DFT results

| Crystal | Symmetry | System | Theory | Remark | Surface formation energy [J/m2] | measured |
|---|---|---|---|---|---|---|
| RbGaF₄(100) surface | I4̄m2, No. 119 | 3.7 Å slab | PBE | doubtful: it includes the strain energy of another functional's geometry | 0.2 | - |
| Ni₂Cu₃(100) surface | C2/m, No. 12 | 3.6 Å slab | PBEsol | - | 2.2 | - |
| WMo₂(100) surface | Fmmm, No. 69 | 7.8 Å slab | EAM (force field) | - | 2.7 | - |
| RhTaO₄(110) surface | I4₁md, No. 109 | 4.7 Å slab | LDA | doubtful: it includes the strain energy of another functional's geometry | 1.6 | - |
| Ga2AsCl | Pmn21 | (100) surface, 4.0 Å film | PBEsol | - | 0.3 | - |
| AlB2-type ThAl₂(112̄0) surface | - | 8.8 Å slab | r2SCAN+rVV10 | - | 1.7 | - |
| LiMgN(101) surface | P4₂/mmc, No. 131 | 11.5 Å slab | PET-OMat-S+D3(BJ) (machine-learned potential) | - | 1.2 | - |
| wurtzite GaN(101̄0) surface | - | 5.5 Å slab | r2SCAN | doubtful: it includes the strain energy of another functional's geometry | 1.7 | - |
| zinc-blende TiC(110) surface | - | 14.9 Å slab | PET-OMAD-S (machine-learned potential) | - | 1.9 | TiC (Fm-3m): mean surface energy 1.19 J/m² (polycrystal) |
| MgSi(010) surface | P1̄, No. 2 | 17.3 Å slab | RPBE | doubtful: it includes the strain energy of another functional's geometry | 0.7 | - |
| Mo | Im-3m | (111) surface, 4.5 Å film | PET-OMat-S (machine-learned potential) | - | 3.0 | Mo (Im-3m): mean surface energy 1.96 J/m² (solid-vapor, at the melting point) |
| HfCoNiSi2 | P4/nmm | (100) surface, 5.5 Å film | PET-OMat-S (machine-learned potential) | - | 2.3 | - |